Calculated properties

## a 5-layer stack of WSe2 in AbA CaC BcB CaC AbA stacking, sites lettered from the bottom, anions in capitals
r²SCAN+rVV10 results
remark: not checked against measurements
valence-band maximum (VBM) at Γ vs. vacuum above the slab: -5.122 eV
share of the VBM partial charge density in layer 1 from the bottom: 8 %
share of the VBM partial charge density in layer 2 from the bottom: 27 %
share of the VBM partial charge density in layer 3 from the bottom: 31 %
share of the VBM partial charge density in layer 4 from the bottom: 27 %
share of the VBM partial charge density in layer 5 from the bottom: 8 %

## bixbyite In2O3, Cl_{O} defect, with the pure elements as reservoirs
rev-vdW-DF2 with HSE06 band edges results
remark: not converged with the cell's size; not checked against measurements
formation energy with the Fermi level at midgap: 1.35 eV
equilibrium charge state for a mid-gap Fermi level: 1 e

## additional La atom in carbon-doped oxide (SiCOH) with one methyl per Si atom, charge +2, mean over cells' lowest sites
DFT (r2SCAN) results
remark: the glass is a bond-switching model
net Bader charge of La: 1.72 e
total spin moment of the cell: 1 μB

## hexagonal SiC (space group P63mc, #186), Na_i at the (0001) quadruple Shockley-type stacking fault (4,4), 4H polytype, Zhdanov numbers counted towards the Si face, charge +1, relative to its lowest site in the bulk on the polar fault's lower-energy side
HSE06 on r²SCAN geometries (VASP) results
remark: not checked against measurements; uncertain by about 0.01 eV from the potential step across the fault
site energy ΔE with a coordination shell of 3 C and 3 Si, 0.0 Å from the central plane of the planar defect: 0.126 eV

## gaseous Rh(EtCp)(CO), name: carbonyl(ethylcyclopentadienyl)rhodium
ωB97M-V//ωB97X-D3(BJ) results
proportion of Rh 4d character in the extra electron's orbital in the optimised anion structure: 44 %
proportion of C 2p character in the extra electron's orbital in the optimised anion structure: 30 %
proportion of Rh 5s character in the extra electron's orbital in the optimised anion structure: 17 %
r_rms of the extra electron's orbital in the relaxed anion: 1.9 angstrom

## OH-terminated α-cristobalite SiO2(101) with 4.9 single Si-OH groups per nm², band of the Hf-N stretch of N bonded to two C and Hf (mixed with the torsion of CH3 bonded to C; the 3rd highest in wavenumber of 3 such; 2 modes per cell) at the reacting site after the step O-H* + Hf(NEtMe)4 → O-Hf(NEtMe)3* + HNEtMe, 1.6 nm² cell
r²SCAN+rVV10 results
remark: such values missed their lab check in r2SCAN+rVV10; the product may have lower forms; less sure, as it couples to atoms that were held
harmonic vibrational frequency (intensity-weighted average): 306 1/cm
harmonic wavenumber with deuterium substituted for hydrogen: 269 1/cm

## rhombohedral AlF3, Cl_{i} defect
r²SCAN with HSE06 band edges results
remark: a lower state may be missing; the guest may have taken a host atom's site; such peaks were too low in GaN
PL band maximum ħω_max for radiative capture of a VBM hole in charge state -1: 2.26 eV

## cubic Ca4Rh3H12 (space group Im-3m, #229), r2SCAN structure
r²SCAN+SOC results
ρ₀λ figure of merit in the constant-mean-free-path approximation: 18.6 ×10⁻¹⁶ Ω m²

## gas-phase DI process e⁻ + As(OH)2 → 2e⁻ + As(OH)⁺ + OH
ωB97M-V//ωB97X-D3(BJ) results
remark: not checked against measurements
0 K thermochemical limit for the reaction: 11.86 eV

## a-Si3N4 surface bearing 4.3 NH2 groups and 4.3 NH groups per nm², reaction N-H* + Mo(MeCp)(CO)2(NO) → N-Mo(CO)2(NO)* + MeCpH (Mo(MeCp)(CO)2(NO) = dicarbonyl(methylcyclopentadienyl)(nitrosyl)molybdenum) at a full inhibitor layer of acetic acid (bound by AcOH + NH2* → C2H3O2* + NH3; 4.3 per nm²), 1.16 nm² cell
ωB97M-V//r²SCAN+rVV10 results
remark: not checked against measurements; its edge-sharing tetrahedra may be unusually reactive; one patch of a glass that a learned potential made; the slab has a lower form
apparent barrier (transition state vs. separated reactants): 1.97 eV
Ea from the adsorbed state: 2.98 eV
ΔETS, inhibited minus uninhibited surface, each at its best site: 1.10 eV
ΔE_rxn (separated reactants → adsorbed products): 0.31 eV
E(separated products) − E(separated reactants): 1.42 eV

## wurtzite AlN with Ca on 16.7% of the cation sites and Ta on 8.33% of the cation sites, stress-free, one quasi-random Al36Ca8Ta4N48 cell
hybrid DFT (HSE06) results
remark: not checked against measurements
unit-cell parameter a: 3.246 angstrom
unit-cell parameter c: 5.115 angstrom

## Mo (110), bare, reaction BuNH2 → C4H10N* + H* (by N-H scission; BuNH2 = butylamine), 1.12 nm² cell, gas at 10 Pa
transition-state theory on rev-vdW-DF2//r²SCAN+rVV10 results
remark: this method missed its lab check on sticking probabilities; assumes that the H is carried off; with estimated vibrations
log10 of the net turnover frequency in s⁻¹ at 150 °C, neglecting competing reactions: 4.5
log10 of the net turnover frequency in s⁻¹ at 250 °C, neglecting competing reactions: 4.4
log10 of the net turnover frequency in s⁻¹ at 350 °C, neglecting competing reactions: 4.4
log10 of the net turnover frequency in s⁻¹ at 450 °C, neglecting competing reactions: 4.3